Simulation summary

Cs$_3$B$_3$O$_4$(OH)$_4$·2H$_2$O (Cmc2$_1$, no. 36) by r2SCAN meta-GGA -> average Cs Bader charge 0.89 e, average H Bader charge 0.61 e, average B Bader charge 2.42 e, average O Bader charge -1.48 e
Zr$_4$GaGe$_3$ (Pm, no. 6) by r2SCAN meta-GGA -> average Zr Bader charge 1.34 e, average Ga Bader charge -1.10 e, average Ge Bader charge -1.42 e
Ba$_8$Ti$_3$Nb$_4$O$_{24}$ (P3m1, no. 156) by r2SCAN meta-GGA -> average Ba Bader charge 1.60 e, average Ti Bader charge 2.30 e, average Nb Bader charge 2.78 e, average O Bader charge -1.29 e
BaPd$_2$Sn$_5$ (Immm, no. 71) by r2SCAN meta-GGA -> average Ba Bader charge 1.30 e, average Pd Bader charge -0.81 e, average Sn Bader charge 0.06 e
Mg$_5$Bi$_2$ (C2/c, no. 15) by r²SCAN+rVV10 -> average Mg Bader charge 0.90 e, average Bi Bader charge -2.25 e
Co$_4$Ni$_4$Rh (I4/mmm, no. 139) by r2SCAN meta-GGA -> average Co Bader charge 0.19 e, average Ni Bader charge -0.08 e, average Rh Bader charge -0.44 e
Sr4Cu3Si (Pmm2) by r2SCAN meta-GGA -> average Sr Bader charge 1.24 e, average Cu Bader charge -1.16 e, average Si Bader charge -1.46 e
MnRuPt$_6$ (C2/m, no. 12) by r2SCAN meta-GGA -> average Mn Bader charge 1.11 e, average Ru Bader charge 0.57 e, average Pt Bader charge -0.28 e
MgGaAl (F$\bar{4}$3m, no. 216) by r2SCAN meta-GGA -> average Mg Bader charge 1.57 e, average Ga Bader charge -2.50 e, average Al Bader charge 0.93 e
Li$_2$CoOF$_3$ (P4$_1$, no. 76) by r²SCAN+U -> average Li Bader charge 0.91 e, average Co Bader charge 1.80 e, average O Bader charge -1.14 e, average F Bader charge -0.83 e
Sc$_5$Ni$_4$Ru (P4/mmm, no. 123) by r2SCAN meta-GGA -> average Sc Bader charge 1.48 e, average Ni Bader charge -1.44 e, average Ru Bader charge -1.66 e
LaYPd$_4$Si$_4$ (P4/mmm, no. 123) by r2SCAN meta-GGA -> average La Bader charge 1.57 e, average Y Bader charge 1.80 e, average Pd Bader charge -0.81 e, average Si Bader charge -0.03 e
Zr$_2$Rh$_3$Al$_9$ (C2/c, no. 15) by r2SCAN meta-GGA -> average Zr Bader charge 1.31 e, average Rh Bader charge -4.59 e, average Al Bader charge 1.24 e
CaAgSn$_3$ (Cmmm, no. 65) by r2SCAN meta-GGA -> average Ca Bader charge 1.43 e, average Ag Bader charge -0.63 e, average Sn Bader charge -0.27 e
Ba2La2O5 (Pnma) by r2SCAN meta-GGA -> average Ba Bader charge 1.53 e, average La Bader charge 2.03 e, average O Bader charge -1.42 e
NiPdCu$_6$ (P4/mmm, no. 123) by r2SCAN meta-GGA -> average Ni Bader charge -0.07 e, average Pd Bader charge -0.40 e, average Cu Bader charge 0.08 e
PbMn$_3$Br$_8$ (R$\bar{3}$m, no. 166) by r²SCAN+U+rVV10 -> average Pb Bader charge 1.17 e, average Mn Bader charge 1.36 e, average Br Bader charge -0.65 e
YFeAl (Amm2, no. 38) by r2SCAN meta-GGA -> average Y Bader charge 1.44 e, average Fe Bader charge -0.94 e, average Al Bader charge -0.50 e
RbAgZnCl$_4$ (P2$_1$/m, no. 11) by r²SCAN+rVV10 -> average Rb Bader charge 0.88 e, average Ag Bader charge 0.61 e, average Zn Bader charge 1.15 e, average Cl Bader charge -0.66 e
Sr$_6$ZnIr$_2$O$_{12}$ (C2/m, no. 12) by r2SCAN meta-GGA -> average Sr Bader charge 1.60 e, average Zn Bader charge 1.39 e, average Ir Bader charge 2.00 e, average O Bader charge -1.25 e
Au$_6$Sn$_2$Bi (C2/c, no. 15) by r2SCAN meta-GGA -> average Au Bader charge -0.37 e, average Sn Bader charge 0.80 e, average Bi Bader charge 0.61 e
Na4OIBr (I4mm) by r2SCAN meta-GGA -> average Na Bader charge 0.85 e, average O Bader charge -1.62 e, average I Bader charge -0.88 e, average Br Bader charge -0.91 e
CsBaPuBr$_6$ (P$\bar{3}$1c, no. 163) by r²SCAN+U -> average Cs Bader charge 0.88 e, average Ba Bader charge 1.58 e, average Pu Bader charge 1.96 e, average Br Bader charge -0.74 e
sodium disilicate (Pna2$_1$, no. 33) by r2SCAN meta-GGA -> average Na Bader charge 0.89 e, average Si Bader charge 3.32 e, average O Bader charge -1.68 e